First-principles data

a-GaZnO (Ga:Zn = 2:1), 12 O atoms (those within 4 Å of the defect) at an O vacancy holding one H (charge -1; as H on metal; the missing O was bonded to 3 Ga; nearest metals Ga at 1.6 Å, Ga at 1.7 Å, Ga at 2.2 Å, Zn at 3.3 Å and Ga at 3.5 Å) by r2SCAN (remark: not checked against measurements; a learned potential made the glass; metals trap two of the electrons; without the cell's charged background, about 0.2 eV higher per unit of positive charge) -> mean initial-state O 1s binding-energy shift (relative to the same atoms without the defect) -0.23 eV